DFT results

compound	case	method	remark	result
freestanding (111)-oriented monoclinic ZrO2 (P21/c) thin film with a thickness of 8 cation layers	in-plane lattice: relaxed, reference area: as cut, surfaces: bare	r2SCAN+rVV10	this method missed its lab check	percent change in the distance between cation planes 1 and 2 with respect to the bulk (counting inward from each surface and averaging the two) 0.4 %; percent change in the distance between cation planes 2 and 3 with respect to the bulk (counting inward from each surface and averaging the two) 0.9 %; percent change in the distance between cation planes 3 and 4 with respect to the bulk (counting inward from each surface and averaging the two) 0.9 %; percent change in the distance between cation planes 4 and 5 with respect to the bulk (counting inward from each surface and averaging the two) 0.8 %
a free-standing (-111) film of 5 cation layers cut from monoclinic (P21/c) HfO2	with 1 × (O replaced by 2 Cl) on each face per 44 Å² cell	r2SCAN+rVV10	not checked against measurements	percent change in the distance between cation planes 1 and 2 with respect to the bulk (counting inward from each surface and averaging the two) -0.6 %; percent change in the distance between cation planes 2 and 3 with respect to the bulk (counting inward from each surface and averaging the two) 0.2 %
vacuum-separated Hf0.5Zr0.5O2 (100) slab containing 8 cation planes and constructed from the non-centrosymmetric orthorhombic structure (space group Pca2_1)	P along c, Hf and Zr ordered on alternate planes, F substituted for 2 O per 26 Å² on each face, 2 F per O removed	r2SCAN+rVV10	not checked against measurements	cation layer 1–2 spacing change vs. bulk (layer 1 at the positive polar face) 0.9 %; cation layer 2–3 spacing change vs. bulk (layer 1 at the positive polar face) 0.0 %; cation layer 3–4 spacing change vs. bulk (layer 1 at the positive polar face) 0.0 %; cation layer 4–5 spacing change vs. bulk (layer 1 at the positive polar face) 0.0 %; cation layer 5–6 spacing change vs. bulk (layer 1 at the positive polar face) 0.0 %; cation layer 6–7 spacing change vs. bulk (layer 1 at the positive polar face) 0.0 %